At the PBEsol level, LaZn2SbAs in P4/nmm, #129 (remark: without LO-TO splitting) shows a highest phonon wavenumber at q = 0 (without LO–TO splitting) of 204 cm^-1.

According to PET-OMat-S (machine-learned potential), ZrNi8 in I4/mmm, #139 (remark: without LO-TO splitting) has a highest phonon wavenumber at q = 0 (without LO–TO splitting) of 267 cm^-1.

At the MACE-MPA-0+D3(BJ) (machine-learned potential) level, Ag2ZnSnSe3Te in Cm, #8 (remark: without LO-TO splitting) shows a highest phonon wavenumber at q = 0 (without LO–TO splitting) of 205 cm^-1.

At the PBEsol level, HfZr3Pb2As2 in P3m1, #156 (remark: without LO-TO splitting) shows a highest phonon wavenumber at q = 0 (without LO–TO splitting) of 270 cm^-1.